## LaSH (P-6m2)
WC results
Debye temperature derived from elastic moduli: 403.6 K

## Al<sub>5</sub>GaNP<sub>3</sub>As<sub>2</sub> (Pm)
PET-OMAD-S (machine-learned potential) results
Debye temperature derived from elastic moduli: 425.5 K

## Sc2SbSe (R-3m)
DFT (PBEsol) results
Debye temperature derived from elastic moduli: 342.4 K

## AgSbTe (Pnma)
DFT (PBEsol) results
Debye temperature derived from elastic moduli: 137.8 K

## CuZrN<sub>2</sub> (P3m1)
r2SCAN meta-GGA results
Debye temperature derived from elastic moduli: 480.8 K

## In<sub>8</sub>P<sub>7</sub>Sb (P-4m2)
DFT (PBEsol) results
Debye temperature derived from elastic moduli: 276.2 K

## Pt<sub>2</sub>MoTeSe<sub>5</sub> (Cm)
DFT (PBEsol) results
Debye temperature derived from elastic moduli: 200.2 K

## Zr<sub>2</sub>CdN (Cmcm), on the lattice of Zr2ZnN
DFT (PBEsol) results
Debye temperature derived from elastic moduli: 448.7 K

## D022 zirconium trialuminide (I4/mmm)
DFT (PBEsol) results
Debye temperature derived from elastic moduli: 582.6 K

## Ag2AuAl (P4/mmm)
SOGGA results
Debye temperature derived from elastic moduli: 232.2 K

## TaRh (R-3m)
PET-MAD-S 1.6 (machine-learned potential) results
Debye temperature derived from elastic moduli: 231.3 K

## SrNi2Ga2 (Fddd)
MACE-MPA-0 (machine-learned potential) results
Debye temperature derived from elastic moduli: 200.3 K

## iridium diboride (Pmmn)
DFT (PBEsol) results
Debye temperature derived from elastic moduli: 453.0 K

## Cs<sub>2</sub>YScO<sub>4</sub> (P-3m1)
r2SCAN meta-GGA results
Debye temperature derived from elastic moduli: 376.1 K

## GaBSb<sub>2</sub> (R3m)
DFT (PBEsol) results
Debye temperature derived from elastic moduli: 307.4 K

## LaCsSeTe (R3m)
BLYP results
Debye temperature derived from elastic moduli: 163.5 K

## RhCu2Al4 (Cmmm)
BEEF-vdW results
Debye temperature derived from elastic moduli: 505.0 K

## Cs<sub>2</sub>LuScSe<sub>4</sub> (R-3m)
DFT (PBEsol) results
Debye temperature derived from elastic moduli: 225.2 K

## NiAl<sub>2</sub>Cu<sub>3</sub> (Pmmm)
DFT (PBEsol) results
Debye temperature derived from elastic moduli: 425.5 K

## Mg<sub>5</sub>Ag<sub>6</sub>Ga (Immm)
DFT (PBEsol) results
Debye temperature derived from elastic moduli: 268.0 K

## GaHfZr<sub>2</sub>N<sub>4</sub> (P2/m)
r2SCAN meta-GGA results
Debye temperature derived from elastic moduli: 552.6 K

## D0a TaNi<sub>3</sub>
DFT (PBEsol) results
Debye temperature derived from elastic moduli: 399.7 K

## Pd<sub>5</sub>Al (Pmmn)
DFT (PBEsol) results
Debye temperature derived from elastic moduli: 301.4 K

## Sr<sub>2</sub>MgSe<sub>3</sub> (P-3m1), on the lattice of Sr2MgS3
DFT (PBEsol) results
Debye temperature derived from elastic moduli: 315.7 K